With r2SCAN+rVV10, we obtain for As4 La8 Se3 (C2/m, monoclinic) an electronic DOS at the Fermi energy of 0.50 per eV per atom.
Calculations on La2Cu3AlGe4 (P-4m2) with DFT (r2SCAN) yield an electronic DOS at the Fermi energy of 0.17 per eV per atom.
Calculations on Ba2SnGeN (P21/m) with r2SCAN+rVV10 yield an electronic DOS at the Fermi energy of 0.30 per eV per atom.
With DFT (r2SCAN), we obtain for Cu1 Ga5 Pd1 (C2/c, monoclinic) an electronic DOS at the Fermi energy of 0.21 per eV per atom.
Calculations on Ca1 Cd2 In1 (Cmcm, orthorhombic) with DFT (r2SCAN) yield an electronic DOS at the Fermi energy of 0.30 per eV per atom.
Calculations on C1 Hf1 Te1 Zr1 (P-3m1, trigonal) with DFT (r2SCAN) yield an electronic DOS at the Fermi energy of 0.20 per eV per atom.
With DFT (r2SCAN), we obtain for Mg4 Pd2 Y1 (P4<sub>2</sub>/mnm, tetragonal) an electronic DOS at the Fermi energy of 0.50 per eV per atom.
Calculations on Ag1 Ga1 La3 (Cmcm, orthorhombic) with DFT (r2SCAN) yield an electronic DOS at the Fermi energy of 0.88 per eV per atom.
Calculations on Cu1 Pd3 (I4/mmm, tetragonal) with DFT (r2SCAN) yield an electronic DOS at the Fermi energy of 1.06 per eV per atom.
Calculations on Ba1 Ca1 Mg1 Sn2 (I-4m2, tetragonal) with DFT (r2SCAN) yield an electronic DOS at the Fermi energy of 0.21 per eV per atom.
Calculations on PdAg2 (C2/m) with DFT (r2SCAN) yield an electronic DOS at the Fermi energy of 0.29 per eV per atom.
With DFT (r2SCAN), we obtain for C1 La5 Si3 (P6<sub>3</sub>/mcm, hexagonal) an electronic DOS at the Fermi energy of 0.96 per eV per atom.